- hydroxylated (-111) face of monoclinic-phase ZrO2 bearing 4.5 bridging OH groups per square nanometer, surface Zr atom (bonded to 6 O, and to N of the adsorbate; 1.5 Å below the adsorbate-free surface's top heavy atom; one of 2 alike) beside the adsorbed product of the step O-Zr(NMe2)3* + O3 → O-Zr(NMe2)2(NMeCH2-OOOH)* (earlier: Zr(NMe2)4 binds at O-H and loses NMe2 as HNMe2), surface concentration Γ = 0.75 nm⁻²: PBEsol ΔSCF on r²SCAN+rVV10 geometries (remark: its lab check passed, but had no case like this; the product may have lower forms; less sure for a transition metal in a compound) core-level Zr 3d5/2 binding-energy shift (relative to the substrate's own line) -0.08 eV